{"formula": "monoclinic ZrO2(001) hydroxylated to 7.5 bridged OH groups/nm²", "case": "surface Zr atom (bonded to 6 O, and to O of the adsorbate; 1.1 Å below the adsorbate-free surface's top heavy atom) beside the adsorbed product of the step O-Hf(NMe2)3* + H2O → O-Hf(NMe2)2(OH)* + HNMe2 (earlier: Hf(NMe2)4 binds at O-H and loses NMe2 as HNMe2), surface coverage 0.93 nm⁻²", "xc": "r²SCAN ΔSCF on r²SCAN+rVV10 geometries", "remark": "its lab check passed, but had no case like this; the product may have lower forms; less sure for a transition metal in a compound", "zirconium 3d5/2 core-electron binding energy shift (ΔCEBE) from the same level in the substrate [eV]": -0.07, "Zr 3d5/2 initial-state shift vs. the substrate line [eV]": -0.21, "Zr 3d5/2 core-level shift from the substrate line (final-state part only) [eV]": 0.14}